Crystal; Space group; System; experimental value; Method; Remark; Result
cubic ScAuZnAl; F4̄3m; -; -; r²SCAN; doubtful: two programs disagree under PBEsol; e-ph coupling constant 0.607
cubic MoGe; P2₁3; -; -; PBEsol; -; "e-ph coupling constant 0.874; electron mean free path λ (300 K) 1.660 nm"
orthorhombic Zr₃VN₄; Pmm2; lattice parameters set to Zr₃TiN₄ values; -; PBEsol; -; "e-ph coupling constant 0.671; electron mean free path λ (300 K) 2.884 nm"
monoclinic CaZn₂Ge₂; C2/m; lattice parameters set to SrZn₂Ge₂ values; -; r²SCAN; doubtful; "e-ph coupling constant 0.159; electron mean free path λ (300 K) 16.65 nm"
IrO2; P42/mnm; +1% uniaxial strain along [110]; -; r²SCAN; -; "e-ph coupling constant 0.168; electron mean free path λ (300 K) 15.03 nm"
tetragonal ZrMoN; P4/nmm; under uniaxial strain of +1% in the [110] direction, other dimensions fixed; -; PBEsol; -; "e-ph coupling constant 0.475; electron mean free path λ (300 K) 7.278 nm"
MgCu2-type BaPd₂; -; -; -; r²SCAN; doubtful: two programs disagree under PBEsol; e-ph coupling constant 0.130
cubic RbSrMg₄; F4̄3m; lattice parameters set to BaSrMg₄ values; -; PBEsol; -; "e-ph coupling constant 0.403; electron mean free path λ (300 K) 6.552 nm"
NbIrCu4; F-43m; -; -; PBEsol; doubtful; "e-ph coupling constant 0.107; electron mean free path λ (300 K) 15.71 nm"
LaYPtCu; Amm2; on the lattice of LaYPtPd; -; r²SCAN; -; "e-ph coupling constant 0.569; electron mean free path λ (300 K) 4.171 nm"
Mo; Im-3m; -; electron–phonon coupling constant = 0.41 (bcc, by McMillan's formula, Coulomb pseudopotential taken as 0.13); r²SCAN; doubtful: two programs disagree under PBEsol; e-ph coupling constant 0.419
cubic CuAl₃; Pm3̄n; -; -; r²SCAN; -; "e-ph coupling constant 0.812; electron mean free path λ (300 K) 6.222 nm"
ZrAgZn2; F-43m; -; -; r²SCAN; -; "e-ph coupling constant 0.503; electron mean free path λ (300 K) 5.336 nm"
orthorhombic TiW₃CN₃; Pmm2; -; -; r²SCAN; -; "e-ph coupling constant 0.342; electron mean free path λ (300 K) 8.657 nm"
TiW3; Cmcm; -; -; PBEsol; -; "e-ph coupling constant 0.436; electron mean free path λ (300 K) 8.650 nm"
orthorhombic Hf₂SiGe; Amm2; lattice parameters set to Ti₂SiGe values; -; PBEsol; -; "e-ph coupling constant 0.127; electron mean free path λ (300 K) 27.73 nm"
orthorhombic Pt₂CdZn; Pmmm; lattice parameters set to Pt₂AgZn values; -; PBEsol; -; "e-ph coupling constant 0.152; electron mean free path λ (300 K) 34.00 nm"
Mo2Ru2CN; Pm; -; -; r²SCAN; -; "e-ph coupling constant 0.492; electron mean free path λ (300 K) 4.251 nm"
Cu3Au-type VIr₃; -; -; -; PBEsol; -; "e-ph coupling constant 0.276; electron mean free path λ (300 K) 10.60 nm"
orthorhombic Sr₂AgZn; Amm2; -; -; r²SCAN; -; "e-ph coupling constant 0.304; electron mean free path λ (300 K) 8.833 nm"
orthorhombic ZnRuGa; Cmcm; -; -; r²SCAN; -; "e-ph coupling constant 0.566; electron mean free path λ (300 K) 4.507 nm"
HfZrB4; Pmmm; -; -; PBEsol; -; "e-ph coupling constant 0.118; electron mean free path λ (300 K) 48.99 nm"
orthorhombic NiAsS (nickel arsenic sulfide); Pmn2₁; -; -; r²SCAN; -; "e-ph coupling constant 0.366; electron mean free path λ (300 K) 5.905 nm"
orthorhombic ZrTi₂O; Cmmm; -; -; PBEsol; -; "e-ph coupling constant 0.355; electron mean free path λ (300 K) 5.378 nm"